Simulation summary

Compound	Space group	System	Theory	Remark	Result
(2×1) phase of H-covered Ge(001)	-	reaction GeH3SiH3(g) + H* → GeH3* + SiH4(g) (exchange with a surface group; the two bonds swap partners) at a surface Sn atom next to Ge, 2.56 nm² slab cell	RPBE//r2SCAN+rVV10	not checked against measurements	activation barrier relative to the adsorbed state 1.38 eV; TS energy vs. separated reactants 1.72 eV; effective energy barrier including the desorption step (largest climb from any state to any later state) 1.72 eV
wurtzite GaN	P63mc	Mn on Ga's site next to Sn on Ga's site, charge 0, spin 5/2, about C1 symmetry	HSE06	-	total spin-up minus spin-down population of the Ga atoms 0.10 electrons; total spin-up minus spin-down population of the Mn atoms 4.56 electrons; total spin-up minus spin-down population of the N atoms 0.33 electrons; total spin-up minus spin-down population of the Sn atoms 0.01 electrons
Ni at the Ir(111)/β-Si₃N₄(0001) coincidence interface	-	1.60 nm² of interface per solute atom, surface cell ratio 25:3, relative rotation 30°, residual Si₃N₄ strain 3.2% / 3.2%	RPBE	the same calculation in r2SCAN missed its lab check; an idealized interface, with no sites tried inside the Si3N4; the fracture surfaces are metastable	free-surface minus interface segregation energy per solute atom (Rice-Wang, negative = embrittling), with the solute on the Ir fracture surface 0.26 eV
amorphous form of InGaZnO₄	-	O atom (bonded to 1 In, 2 Ga and 1 Zn; 3.36 Å from the defect) at an O vacancy with one H 2.3 Å away (charge +1; as H on metal; the missing O was bonded to 1 In, 1 Ga and 2 Zn; the metals nearest to the vacant site are Ga at 2.0 Å, Zn at 2.2 Å, Zn at 2.4 Å, In at 3.0 Å and Ga at 3.1 Å)	r2SCAN	not checked against measurements; a learned potential made the glass; without the cell's charged background, about 0.2 eV higher per unit of positive charge; with the core hole its sign may differ	initial-state O 1s core-level binding energy shift relative to the O average in the defect-free film 0.96 eV; defect-induced initial-state shift in the O 1s binding energy of the same atom 0.51 eV
amorphous In-Ga-Zn-O (In:Ga:Zn = 2:1:3)	-	Zn atom (bonded to 4 O; 3.28 Å from the defect) at an O vacancy holding one H (charge +1; as H on metal; the missing O was bonded to 3 In and 1 Zn; nearest metals In at 2.0 Å, Zn at 2.3 Å, In at 2.4 Å, In at 2.5 Å and Zn at 2.8 Å)	HSE06 on r2SCAN geometries	such values missed their lab check; a learned potential made the glass; the sign means little, as η is near 1	⁶⁷Zn NQCC (C_Q) 24.4 MHz
β-Si₃N₄(0001) with respective NH₂ and NH surface densities of 6.0 and 6.0 nm⁻²	-	reaction N-H* + Mg(EtCp)2 → N-Mg(EtCp)* + EtCpH (first ligand exchange), periodic cell with a 1.50 nm² cross section	r2SCAN+rVV10	this method missed its lab check on barriers	energy barrier relative to the adsorbed reactants 1.25 eV; energy of the transition state with respect to the infinitely separated reactants 0.43 eV; reverse barrier from the adsorbed products 0.36 eV
shorted capacitor of polar (Pca21) Hf0.5Zr0.5O2 (001) on Ti-ended TiN(111) and under RuAl(110)	-	8 cation planes thick, ordered alloy, rock-salt TiN and CsCl-type RuAl strained to fit the film, abrupt single-domain model, polarization counted from cubic fluorite, polarized toward the top interface	r2SCAN+rVV10	not checked against measurements	out-of-plane internal field E_int in the film (positive if parallel to the polarization) 4.7 MV/cm
cubic aluminum antimonide	-	O in an interstitial position, neutral defects at 1e20 cm⁻³	PBEsol (partly with r2SCAN force constants) + T-matrix and Boltzmann transport	the same calculation in r2SCAN missed its lab check; from a small supercell, whose images affect the defect strongly; rough, as an atom is too loosely held to be harmonic	lattice thermal conductivity κL at 300 K with the defect modeled as a massless force-constant perturbation 22.4 W/m-K
aqueous [Mn(C2H4NO2)(OH)(H2O)3]	-	distorted octahedral, sextet, ligand bound by 1 amine N and 1 carboxyl O; ligand, in any protonation state: glycinate	B3LYP-D4/C-PCM with no outer waters	-	Mn–O(carboxyl) bond length 2.194 Å; length of the bond between Mn and the amine N of the ligand 2.273 Å; Mn–OOH distance 2.038 Å; shortest Mn–OH2 bond length 2.291 Å; maximum Mn–O distance to coordinated water 2.345 Å
hydroxylated α-Al₂O₃(0001) (15.3 bridging OH nm⁻²)	-	reaction O-H* + AlMe2Cl → O-AlMe2* + HCl (first ligand exchange), periodic cell with a 1.37 nm² cross section	HSE06-D3(BJ)//r2SCAN+rVV10	r2SCAN+rVV10 missed its lab check on barriers; a lower path may exist; the saddle may be that of another motion	energy barrier relative to the adsorbed reactants 1.33 eV; energy of the transition state with respect to the infinitely separated reactants -0.78 eV; reverse barrier from the adsorbed products 0.26 eV; overall Ea (max. rise from any state to a later state, incl. desorption) 1.67 eV
hydroxylated monoclinic HfO₂(1̄11) with 2.3 terminal and 2.3 bridging OH per nm²	-	ordered monolayer of the silanetriol C4H12O3Si (O-H* + R-Si(OH)3 → O-Si(OH)2R* + H2O, R = butyl)	BEEF-vdW on rev-vdW-DF2 geometries	not checked against measurements; the silanes aren't cross-linked; a small difference, which magnifies errors; at one density or more, protons moved, so the layer isn't quite the equation's product; at one density or more, includes a rearrangement of the surface	incremental reaction energy per added molecule (2.29 → 4.58 nm⁻², negative if exothermic) -0.3 eV
OsAl	Pm-3m	Mo migration by the vacancy mechanism, on Al's site, paired with a vacancy of Al, rich limits set by the pure elements or spontaneous vacancies, ignoring other compounds	PBEsol on r2SCAN geometries	the same calculation in r2SCAN missed its lab check; diffusion in real samples may be far faster	activation energy of diffusion with equilibrium vacancies, Os-rich 7.20 eV; activation energy of diffusion with equilibrium vacancies, Al-rich 7.91 eV
pair of neutral Lu and Pb atoms in vacuum	-	lowest-energy state found, classical scattering from the repulsive branch, as a function of c.m. collision energy	scalar-relativistic Hartree-Fock	not checked against measurements	σMT(E = 100 eV) 6.02 Å²; σMT(E = 300 eV) 3.85 Å²; σMT(E = 1000 eV) 2.25 Å²; σMT(E = 3000 eV) 1.31 Å²
orthorhombic molybdenum mononitride (MoN)	Pnma	Ar at a vacancy trap on the Mo sublattice	r2SCAN	not checked against measurements; the small cell strains the interstitial, raising its energy	log10 of the vacancy concentration per host atom required to trap 50% of the Ar at 100 °C -72.9; log10 of the vacancy concentration per host atom required to trap 50% of the Ar at 400 °C -40.4; log10 of the vacancy concentration per host atom required to trap 50% of the Ar at 800 °C -25.3
amorphous gallium zinc oxide with an atomic Ga:Zn ratio of 1:2	-	Zn atom (bonded to 4 O; 3.70 Å from the defect) at an O vacancy holding two H (charge +2; as one H on metal and a hydroxyl; the missing O was bonded to 1 Ga and 3 Zn; nearest metals Ga at 1.7 Å, Zn at 2.3 Å, Zn at 2.8 Å, Zn at 3.0 Å and Zn at 3.4 Å)	HSE06 on r2SCAN geometries	such values missed their lab check; a learned potential made the glass	⁶⁷Zn NQCC (C_Q) -11.9 MHz
OH-terminated amorphous Ta₂O₅ (4.7 OH nm⁻²)	-	surface O atom (bonded to H and Ta, and to Mo of the adsorbate; 1.9 Å below the adsorbate-free surface's top heavy atom) beside intact adsorbed MoO2Cl2, surface coverage 0.79 nm⁻²	r2SCAN on r2SCAN+rVV10 geometries	one small patch, and a learned potential made the glass; the surface is metastable, as it has a lower form	ground-state q_Bader(O) -1.23 e; final-state Bader charge of O, including the core-hole charge -0.79 e
alpha-quartz germanium dioxide	-	interstitial La (Laᵢ) diffusion, path: the lowest for long-range travel along one line, charge +3	PBEsol	not checked against measurements	migration energy ΔEm 0.39 eV
amorphous In-Ga-Zn-O (In:Ga:Zn = 10:1:1)	-	O atom (bonded to 3 In; to 3 In and 1 Zn without the defect; 2.25 Å from the defect) at an O vacancy (charge +2; the missing O was bonded to 4 In; nearest metals In at 2.1 Å, In at 2.4 Å, In at 2.4 Å, In at 2.7 Å and In at 3.6 Å)	HSE06 on r2SCAN geometries	such values missed their lab check; a learned potential made the glass	C_Q (e²qQ/h) of ¹⁷O 5.29 MHz
amorphous gallium zinc oxide with an atomic Ga:Zn ratio of 1:1	-	O atom (neighbours Ga at 1.85 Å (which has 4 O), Ga at 1.86 Å (4 O), Zn at 2.10 Å (3 O); 3.36 Å from the defect) at an O vacancy (charge 0; the missing O was bonded to 2 Ga and 1 Zn; nearest metals Ga at 1.6 Å, Zn at 1.7 Å, Ga at 2.8 Å, Zn at 3.0 Å and Ga at 3.2 Å), broadening of 1 eV, energy axis shifted so the ZnO peak matches experiment	r2SCAN with half a core hole	not checked against measurements; a learned potential made the glass	maximum cross-section σ_max of the 1st of 3 O K-edge absorption peaks 1.10 Mb; cross section at the 2nd of 3 maxima in the O K-edge NEXAFS 0.47 Mb; O K-edge absorption cross section at the 3rd of 3 peaks 0.51 Mb
(2×1)-reconstructed Si₀.₅Ge₀.₅(001) surface terminated with hydrogen except at the reaction site	-	band of the umbrella of GeH3 bonded to Si (2 modes per cell) at the reacting site after the step Ge2H6(g) → GeH3* + GeH3* (at the two atoms of one dimer (bare Si and bare Si)), lateral cell size 2.5 nm²	rev-vdW-DF2	the product may have lower forms	intensity-weighted band center in the harmonic approximation 745 1/cm
interstitially incorporated Ni in amorphous Ta₂O₅	-	charge state q = +1, electron chemical potential at midgap, average over the cells' most stable sites	r2SCAN+rVV10 on r2SCAN geometries	not checked against measurements; a learned potential made the glass	E_sol (ref. bulk Ni) 0.15 eV; dissolution energy with respect to a free Ni atom -4.70 eV
Ga_As near the interface of Al₂O₃ on GaAs(001) with As termination	-	6.5 Å into the GaAs from interface 2, the lower As-terminated (001) face of GaAs against Al2O3, at a site bonded to 4 Ga	r2SCAN	one site in one model; one charge is only metastable; not converged with the cell's size; the same calculation in HSE06 missed its lab check	Et − Ev (+1/0), GaAs -0.59 eV
interstitially incorporated Ni in amorphous SnO₂	-	charge state q = +3, arithmetic mean over cells	PBEsol on r2SCAN geometries	not checked against measurements; a learned potential made the glass; a saddle is unconfirmed; a lower path may be missing	Em for migration 10 Å away from the lowest-energy site 3.11 eV
O interstitial defect in the vicinity of the monoclinic HfO₂(001)/a-SiO₂ interface	-	amorphous SiO₂ layer, 0.1 Å away from interface 2, bonded to 2 silicon atom(s) when the charge is 0 and 2 when it is -2	HSE06	one site in one model; a metastable level; includes a wider rearrangement of the stack; the defect moves or rebonds away from this site; its depth differs with its charge; this method missed its lab check; includes rebonding	ε_vert(-1→-2) − E_VBM(monoclinic HfO₂) 5.00 eV; energy gained by relaxing the defect in charge state -2 from the geometry of charge state -1 4.80 eV; ΔQ = (Σ mi ΔR_i²)^½ between charge states -1 and -2 12.3 amu^½ Å
P21/c monoclinic Hf₀.₅Zr₀.₅O₂ with cation-site La (12.5%) and anion-site F (6.25%)	-	unstressed, disorder represented by a single Hf₁₄Zr₁₄La₄O₆₀F₄ quasirandom cell	r2SCAN+rVV10	not checked against measurements	average ion-clamped dielectric constant ε∞ 4.54
HfZrO4	Pc	C on O's site next to La on Zr's site, polar orthorhombic phase, Hf and Zr in alternate (001) planes, charge -1, at a 4-fold site of O, C1 symmetry, local vibrational mode: the only one, an asymmetric Hf-C-Zr stretch	r2SCAN	its lab check passed, but had no case like this	Δω_harm (¹²C→¹³C at defect C) -29.1 1/cm
amorphous Ga-Zn oxide (Ga:Zn = 5:1)	-	Ga atom (bonded to 4 O and 1 H; to 5 O without the defect; 1.99 Å from the defect) at an O vacancy holding two H (charge +2; as one H on metal and a hydroxyl; the missing O was bonded to 3 Ga; nearest metals Ga at 1.8 Å, Ga at 2.0 Å, Ga at 2.2 Å, Ga at 3.1 Å and Zn at 3.6 Å)	HSE06 on r2SCAN geometries	such values missed their lab check; a learned potential made the glass	C_Q (e²qQ/h) of ⁷¹Ga -19.2 MHz
α-cristobalite SiO₂ cut along the (101) plane and hydroxylated to 4.9 Q³ Si–OH groups per nm²	-	etch step (*CH2)Si(CH3)3 + HF(g) + NH3(g) → *CH3 + NH3(g) + SiF(CH3)3(g) (HF breaking the last Si-C back bond, with NH3 as the proton's relay), periodic slab with a lateral area of 1.63 nm²	HSE06-D3(BJ)//r2SCAN+rVV10	r2SCAN+rVV10 missed its lab check on barriers; a barrierless path may exist; the saddle covers only part of the step	activation barrier relative to the adsorbed reactants 2.11 eV; ETS (relative to separated reactants) 0.55 eV; reverse barrier from the adsorbed products 2.64 eV
diffusive transport of gallium along the Σ3[11̄0](111) symmetric tilt GB in copper (fcc)	-	-	PBEsol	the same calculation in r2SCAN missed its lab check	segregation energy from the Cu lattice interior, most stable bulk site as reference (negative = stable segregation) 0.00 eV
reactant complex of the gas-phase addition Nb((CH3)3CN)(N(CH3)2)3 + BCl3 → Nb(BCl2NC(CH3)3)(N(CH3)2)3Cl	-	singlet state	r2SCAN-D4//ωB97X-D3(BJ)	not checked against measurements	H_rel (298 K, separated reactants as zero) -169.3 kJ mol⁻¹
amorphous indium zinc oxide with an atomic In:Zn ratio of 1:5	-	O atom (bonded to 1 In and 3 Zn; 1.71 Å from the defect) at interstitial H (charge +1; as a hydroxyl; nearest metals Zn at 2.4 Å, Zn at 2.4 Å, Zn at 2.5 Å, In at 2.7 Å and Zn at 2.7 Å)	r2SCAN	such values missed their lab check; a learned potential made the glass	C_Q (e²qQ/h) of ¹⁷O -2.69 MHz; asymmetry ηQ of the quadrupole coupling tensor 0.11
amorphous SnO₂ network	-	reaction Sn-O + CH3OH → Sn-OCH3 + H-O of one molecule with one Sn-O bond, lowest among the bonds of this kind examined	r2SCAN on r2SCAN+rVV10 geometries	barely checked against measurements; a learned potential made the glass; probably about 0.2 eV too low, to judge by coupled cluster on molecules; the search is unsure in glasses with a metal; the molecule may have easier ways to react; the attacked bond doesn't fully break	TS energy (relative to the isolated molecule and bare glass) 1.66 eV